First-principles data

LAK on r2SCAN+rVV10 geometries predicts that Nb-doped 2H-MoSe2 (P63/mmc) with 3.12% of Mo sites substituted (5.0×10²⁰ cm⁻³) (periodically doped bulk layered solid, neutral dopants, cell held at the pristine r2SCAN+rVV10 size and shape, no spin-orbit interaction) (remark: the same calculation in HSE06 missed its lab check) has a computed change in the band gap on doping (between the host-like band edges) of -0.031 eV.
r²SCAN gives N on O's site in α-quartz GeO2 (space group P3121) (charge -1) (remark: such values missed their lab check) an initial-state Ge 2p binding-energy shift from the perfect crystal (one atom 3.1 Å from the defect's centre) of -0.56 eV, an initial-state O 1s binding-energy shift from the perfect crystal (one atom 3.1 Å from the defect's centre) of -0.96 eV, an initial-state Ge 2p binding-energy shift from the perfect crystal (one atom 3.2 Å from the defect's centre) of -0.69 eV, an initial-state O 1s binding-energy shift from the perfect crystal (one atom 3.3 Å from the defect's centre) of -0.64 eV, an initial-state O 1s binding-energy shift from the perfect crystal (one atom 3.4 Å from the defect's centre) of -0.53 eV and an initial-state O 1s binding-energy shift from the perfect crystal (one atom 3.5 Å from the defect's centre) of -0.52 eV.
HSE06 ΔSCF on r2SCAN+rVV10 geometries predicts that an O atom (in a molecule with no bond to the surface; bonded to C; accepting 2 H bonds from O) of intact adsorbed HCOOH on amorphous SiO2 surface with OH at an areal density of 4.1 nm⁻² (at a coverage of 0.69/nm²) (remark: not checked against measurements; one small patch, and a learned potential made the glass; the surface is metastable, as it has a lower form) has a core-level O 1s binding-energy shift (relative to O bonded to C in gaseous HCOOH) of -0.09 eV.
HSE06-D3(BJ)//r2SCAN+rVV10 predicts that the reaction Si4H10(g) → Si2H5* + Si2H5* (dissociative adsorption) at two bonded surface atoms (bare Si and bare Si) on Si(110) surface with all other surface sites capped by H (A = 1.25 nm² per surface cell) (remark: not checked against measurements) has an adsorption energy before reaction (negative if bound) of -1.01 eV and a reaction energy (from the separated reactants to the product) of -2.92 eV.
DD-PBE0 on HSE06 geometries gives the Sn-vacancy pair (Sn_Ga–V_Ga) in InGaZnO4 (space group P2/m, no. 10) (Ga and Zn ordered in rows, charge -1, spin 1/2, about C1 symmetry, nucleus: O with 2 Ga at 1.88 to 2.21 Å and 2 Zn at 1.98 to 1.99 Å, 2.55 Å from the atom with the most spin) (remark: this charge is never the stable one; the sign means little, as η is near 1) a quadrupole coupling eQVzz/h of ¹⁷O of -3.20 MHz.
transition-state theory on HSE06-D3(BJ)//r2SCAN+rVV10 predicts that MoCl5 adsorbed on a full inhibitor layer of 1,2,4-triazole (bound by triazole + NH2* → C2H2N3* + NH3; 3.4 per nm²) on amorphous Si3N4 with surface densities of 4.3 NH2 and 4.3 NH per nm² (A = 1.16 nm² per cell) (remark: not checked against measurements; one patch of a glass that a learned potential made; the slab has a lower form; with estimated vibrations) has a Arrhenius activation energy of molecular desorption (400 °C) of 1.51 eV, a log10 of the rate constant of molecular desorption in s⁻¹ (250 °C) of 4.5, a log10 of the rate constant of molecular desorption in s⁻¹ (400 °C) of 7.8 and a log10 of the rate constant of molecular desorption in s⁻¹ (550 °C) of 9.8.
r²SCAN predicts that CdTe (space group F-43m) (in tension along [111], other stresses relaxed) has a stiffness of the softest long-wavelength acoustic wave (at 15% tensile strain) of 5.1 GPa.
RPBE gives interstitial C at the asymmetric 33.6° grain boundary (-2 -13 5)/(-3 -3 2) (Σ33) in bcc Mo (site ranked 48 of 76 from the most stable by a learned potential, 0.72 solute atoms per nm²) (remark: not checked against measurements) a segregation energy from its most stable site in bulk Mo (negative if bound) of -0.59 eV.
r2SCAN + Landauer transport predicts that the C54 TiSi2(001) / 7.7 Cl atoms per nm² / bcc Mo(110) junction (stacking order from bottom to top, 4:11 coincidence of surface cells, maximum strain 2%, 13° twist between close-packed rows of successive crystals, axes chosen so that a < b < c) (remark: this method missed its lab check on sharp joins of pure metals; an idealized interface; a lower structure may exist) has a specific resistance of 3.42 fΩ m², a mean electron reflection probability (incident from the lower TiSi2) of 60.8 %, a mean electron reflection probability (incident from the upper Mo) of 81.9 % and a Landauer conductance per area of 0.2087 ×10¹⁵ S/m².
HSE06 ΔSCF on r2SCAN geometries predicts that an In atom (with a share of the trapped electrons; neighbours O at 2.10, 2.15, 2.19 and 2.31 Å; nearest metal In at 2.80 Å; 2.64 Å from the defect) at interstitial H (charge -1; as a hydroxyl; nearest metals Ga at 2.4 Å, In at 2.6 Å, Zn at 2.9 Å, Ga at 3.1 Å and Ga at 3.3 Å) in amorphous multicomponent oxide with In, Ga and Zn cations in a mole ratio of 1:1:2 (remark: not checked against measurements; a learned potential made the glass; metals trap two of the electrons, and in HSE06 such forms are almost never as stable as charge +1; includes a lasting rearrangement of the glass; without the cell's charged background, about 0.2 eV higher per unit of positive charge) has a core-level In 3d binding-energy shift (relative to its element's mean in the defect-free film) of -0.43 eV.
scalar-relativistic ωB97M-V gives a homonuclear pair of neutral calcium atoms in isolation (lowest state identified, atoms colliding head-on, vs. initial relative kinetic energy) (remark: not checked against measurements) a distance of closest approach (at 1000 eV) of 0.4783 Å and a distance of closest approach (at 3000 eV) of 0.3124 Å.
r2SCAN ΔSCF on r2SCAN+rVV10 geometries gives a C atom (bonded to 3 H and C; one of 2 alike) of intact adsorbed AlMe2(OiPr) on amorphous HfO2 surface with OH at an areal density of 6.7 nm⁻² (at a coverage of 0.84/nm²) (remark: its lab check passed, but had no case like this; one small patch, and a learned potential made the glass) a core-level C 1s binding energy (from the vacuum level of the adsorbate-free surface, calibrated to one measured line) of 289.22 eV.
r2SCAN+rVV10//rev-vdW-DF2 gives the reaction CH3C(CH)OH* → CH2C(CH)OH* + H* on Ru(0001) (remark: not checked against measurements) a reaction energy (each species adsorbed separately) of -0.25 eV.
transition-state theory on rev-vdW-DF2//r2SCAN+rVV10 predicts that the reaction Ru(EtCp)2 → C14H17Ru* + H* (by C-H scission; Ru(EtCp)2 = bis(ethylcyclopentadienyl)ruthenium) at a full inhibitor layer of butylphosphonic acid (bound by BuPO3H2 → PC4H10O3* + ½ H2; 5.4 per nm²) on bare W(110) (1.48 nm² cell, gas at 10 Pa) (remark: not checked against measurements; a structure isn't fully relaxed; from a constrained structure, not a true saddle; the inhibitors move aside, over an unknown barrier; with estimated vibrations) has a Arrhenius activation energy of the reaction from the adsorbed state (250 °C) of 6.17 eV, a log10 of the rate constant of the reaction from the adsorbed state in s⁻¹ (250 °C) of -46.8 and a log10 of the reaction probability per collision (250 °C) of -61.4.
LAK on r2SCAN geometries gives R3m InGaZnO4 with Sb substituted for 4% of the Ga atoms (4.9×10²⁰ cm⁻³) (crystalline, Ga and Zn in distinct layers, ordered neutral dopants, lattice constants fixed at pristine r2SCAN values, SOC neglected) (remark: not checked against measurements) a computed mean energy of the impurity band in the gap (above the valence band edge) of 1.72 eV, a computed bottom of the impurity band in the gap (above the valence band edge) of 1.49 eV, a computed top of the impurity band in the gap (above the valence band edge) of 1.79 eV, a filling of the impurity band in the gap of 100 %, a share on Sb of the impurity band in the gap of 30 % and a share on Sb's neighbors of the impurity band in the gap of 43 %.
r2SCAN-D4/SMD//B3LYP-D4 gives the splitting of the germanium model compound GeH(GeH3)2-GeH3 at the Ge-Ge bond by the HF2⁻ anion in water (reactants plus 3 explicit H2O, etchant conc. 1 M, direct non-adduct route) (remark: this method missed its lab check) a Gibbs energy of the reactant complex relative to the separated reactants (25 °C) of 26.4 kJ/mol, a Gibbs energy of the transition state relative to the separated reactants (Ge-F forms, Ge-Ge breaks and H transfer, 25 °C) of 157.0 kJ/mol and a Gibbs energy of the product complex relative to the separated reactants (25 °C) of 49.1 kJ/mol.
ωB97M-V//ωB97X-D3(BJ) (ωB97X-V for some structures) predicts that the gas-phase reaction Ru(dmbd)(CO)2 + C6H5OH → RuH(OC6H5)(dmbd)(CO)2 (second reactant: a molecular model of a phenolic hydroxyl; surface modeled: an oxidised carbon mask, or a resist; dmbd: 2,3-dimethylbutadiene) (remark: not checked against measurements) has a reaction enthalpy at 298 K of -11.1 kJ/mol, a Gibbs energy of reaction at 100 °C and 1 bar of 55.8 kJ/mol, a Gibbs energy of reaction at 200 °C and 1 bar of 74.9 kJ/mol, a Gibbs energy of reaction at 300 °C and 1 bar of 93.9 kJ/mol and a Gibbs energy of reaction at 400 °C and 1 bar of 112.8 kJ/mol.
r2SCAN+rVV10 gives the reaction B(CH3)3(g) → B(CH3)2* + CH3* (dissociative adsorption) at two neighbouring top atoms (bare Si and bare Si) on 4H-SiC(0001) with all other sites capped by H (A = 0.98 nm² per surface cell) (remark: not checked against measurements; its electronic state is in doubt) an adsorption energy before reaction (negative if bound) of -0.71 eV and a reaction energy (from the separated reactants to the product) of -2.59 eV.
PBE0-D3(BJ)//ωB97X-D3(BJ) gives the gas-phase dissociation SnMeF2 → SnF2 + CH3 (remark: not checked against measurements) a bond dissociation energy at 0 K of 0.81 eV.
ωB97M-V//ωB97X-D3(BJ) predicts that electron-impact ion-pair formation from gas-phase W(OH) giving W⁺ + OH⁻ (remark: not checked against measurements; a ground state's spin is unsure) has a thermochemical threshold energy at 0 K of 10.52 eV.
LDA gives perovskite SrTiO3 with 1 La for Sr and 1 Al for Ti in 4 formula units (lowest arrangement found, (111) film at +2% biaxial strain, space group P1, pseudocubic axes a ≤ b ≤ c, single domain at 0 K and fixed strain) (remark: the same calculation in r2SCAN+rVV10 missed its lab check; functionals disagree on how polar it is; for one orientation of the dopants; the cell is polar, so this may be a frozen ferroelectric's response; omits the quantum motion that keeps real SrTiO3 non-polar) a lowest principal static permittivity of 74.8, a middle principal static permittivity of 127 and a highest principal static permittivity of 285.
HISS predicts that missing O atom near the interface of amorphous HfO2 with amorphous SiO2 (0.6 Å into the amorphous HfO2 from interface 2, total charge +1, reaction: H in the O vacancy → the vacancy + H on a nearby anion) (remark: one path at one site in one model; an end point may not be fully relaxed; the path dips below its start; the products have a lower arrangement; not checked against measurements) has a reaction energy (final less initial state) of 2.11 eV.
scalar-relativistic LDA predicts that an isolated neutral Al–Cd atom pair (lowest state found, referenced to the free atoms) (remark: not checked against measurements) has an interaction energy (1.1 Å apart) of 65.40 eV, an interaction energy (1.2 Å apart) of 42.46 eV, an interaction energy (1.3 Å apart) of 28.21 eV, an interaction energy (1.4 Å apart) of 18.97 eV, an interaction energy (1.5 Å apart) of 12.79 eV and an interaction energy (1.6 Å apart) of 8.595 eV.
r²SCAN predicts that Cl at the fcc Cu Σ13 (431)[-111] symmetric tilt boundary (1 solute atom per 0.98 nm²) (remark: not checked against measurements) has a free-surface segregation energy from a substitutional site in bulk Cu (negative if bound) (solute at its most stable site on either fracture surface) of -4.11 eV.
ωB97M-V//ωB97X-D3(BJ) predicts that gaseous RhMeF (name: fluoro(methyl)rhodium) has a ground-state spin multiplicity of 2.
CCSD(T)//ωB97X-D3(BJ) predicts that the gas-phase reaction HCl + cyclo[CH2SiH2CH2SiH2] → CH3SiH2CH2SiH2Cl (second reactant: a molecular model of a carbosilane ring of two Si; surface modeled: a low-k organosilicate) (remark: not checked against measurements) has an activation enthalpy at 298 K (from separated reactants, singlet path) of 120.3 kJ/mol.
optB88-vdW//r2SCAN+rVV10 predicts that the reaction Mo(NMe2)4 → C8H23MoN4* + H* (by C-H scission, on the surface's metal atoms; Mo(NMe2)4 = tetrakis(dimethylamido)molybdenum) at a full inhibitor layer of acetylacetone (enol) (bound by Hacac → C5H7O2* + ½ H2; 3.4 per nm²) on bare TiN(100) (1.78 nm² cell) (remark: not checked against measurements; from a constrained structure, not a true saddle; its electronic state is in doubt) has a transition-state energy (relative to the separated reactants) of 2.87 eV, an activation barrier (from the adsorbed state) of 3.62 eV and a shift of the transition-state energy by the inhibitor (inhibited less uninhibited surface, each at its best site) of 5.55 eV.
PBEsol on r2SCAN+rVV10 geometries gives anatase TiO2 with 1 Ba for Ti and 1 O vacancy in 16 formula units (lowest arrangement found, stress-free, space group P1, the ideal anatase cell's axes a ≤ b) (remark: this method missed its lab check; the anatase cell is partly reconstructed) an optical permittivity along a of 6.54, an optical permittivity along b of 6.23 and an optical permittivity along c of 5.93.
r2SCAN-D4/SMD//B3LYP-D4 predicts that the aqueous reaction HF + Ti(NH2)3(NHTi(NH2)3) → TiF(NH2)3 + Ti(NH2)4 (undissociated molecules at 1 mol/L in pure water, no explicit solvent) (remark: checked against only a few measurements; the continuum hydrates HF too weakly) has a Gibbs energy of reaction at 25 °C of -94.9 kJ/mol.
HSE06 gives substitutional defect Nb_Ti in an unsupported TiS3 sheet one monolayer thick (remark: the carrier is lower when delocalised; such values missed their lab check) a transition level above valence band (0/-1) of 1.41 eV, a transition level below conduction band (0/-1) of -0.31 eV and a transition level relative to the vacuum level (0/-1) of -4.36 eV.
PBEsol on rescaled r2SCAN geometries predicts that an isolated 0.65 nm thick (100) slab of TiSi (space group Pnma, no. 62) (slab of 8 atomic layers cleaved to leave Ti 0.86 Å above the underlying Si plane on each face) has a density of states at the Fermi level of 0.317 states/(eV atom).
RPBE//rev-vdW-DF2 gives CH3CH2CHC_ad → CH3CHCHC_ad + H_ad on Al-terminated γ-TiAl (110) an activation barrier from the adsorbed reactant of 1.10 eV.